DFT results

| Compound | Space group | Case | Theory | Third-order force as a percentage of the second-order force for classical thermal displacements | Four-phonon scattering as a percentage of all scattering of heat-carrying phonons | Percentage of κ_lat carried by phonon coherences |
|---|---|---|---|---|---|---|
| Mg6MnSe8 | Fm-3m, #225 | at 300 K | r2SCAN meta-GGA | 21 | 7 | 9 |
| half-Heusler TiIrSb | - | at 300 K | r2SCAN meta-GGA | 14 | 4 | 0.00 |